tetragonal ordered Ca3Mg0.5Cd1.5Ga (space group I4mm) / PBEsol / formation energy -0.3 eV/atom
MoFe3Si2 (space group P4/mmm) / SCAN (remark: doubtful: it includes the strain energy of another functional's geometry) / formation energy -0.2 eV/atom
tetragonal GePSr (space group P4/nmm) / OFR2 (remark: doubtful: it includes the strain energy of another functional's geometry) / formation energy -0.7 eV/atom
rhombohedral LiSbSe2 (space group R-3m) / r2SCAN / formation energy -0.7 eV/atom
orthorhombic Al2InIr2NiTi3 (space group Amm2) / PBEsol / formation energy -0.7 eV/atom
monoclinic ordered In0.5Al0.5GaSe3 (space group Cm) / HSE06 / formation energy -0.7 eV/atom
Sr2Pd (space group I4/mmm) / AM05 / formation energy -0.3 eV/atom
rhombohedral ordered ScSe0.5S0.5 (space group R3m) / LDA / formation energy -2.0 eV/atom
monoclinic ordered Ag2CdSiSe3.5S0.5 (space group Pm) / MS-PBEl (remark: doubtful: it includes the strain energy of another functional's geometry) / formation energy -0.3 eV/atom
tetragonal GeSi2 (space group I41/amd) / SCAN / formation energy 0.0 eV/atom
trigonal C2N3Ru3Ta2 (space group P3m1) / HSE06 (remark: doubtful: it includes the strain energy of another functional's geometry) / formation energy 0.1 eV/atom
cubic Ga2In (space group Fd-3m) / PET-OMAD-S (machine-learned potential) / formation energy 0.1 eV/atom
orthorhombic ordered Ba0.5Sr0.25Ca0.25 (space group Pmmm) / TM / formation energy 0.0 eV/atom
CdHfN2 (space group P3m1) / r2SCAN / formation energy -1.0 eV/atom
cubic MoTiV2 (space group Fm-3m) / PET-OMAD-S (machine-learned potential) / formation energy 0.0 eV/atom
cubic BaBiNa (space group F-43m) / r2SCAN / formation energy -0.9 eV/atom
HfZr2Ir6Pt3 (space group C2/m) / PBEsol / formation energy -0.9 eV/atom
cubic CuNi4Sc (space group F-43m) / TM / formation energy -0.3 eV/atom
cubic AlCdLaY (space group F-43m) / r2SCAN / formation energy -0.4 eV/atom
tetragonal Al3CaSr2 (space group P4/mmm) / LDA (remark: doubtful: it includes the strain energy of another functional's geometry) / formation energy -0.2 eV/atom
Pb2Sn2Se3Te (space group Pmmm) / LDA / formation energy -0.4 eV/atom
rhombohedral BeCd4Te5 (space group R3m) / MACE-MPA-0+D3(BJ) (machine-learned potential) / formation energy -0.3 eV/atom
orthorhombic MoRh2 (space group Cmcm) / SCAN (remark: doubtful: it includes the strain energy of another functional's geometry) / formation energy -0.2 eV/atom
Sn2GeSi5 (space group P3m1) / PBEsol / formation energy 0.1 eV/atom